DFT results

We ran DFT-r2SCAN on LaPdPtGa [P-6m2, no. 187] and found that its imaginary part of the interband dielectric function at 3 eV is 11 and its imaginary part of the interband dielectric function at 5 eV is 7.8.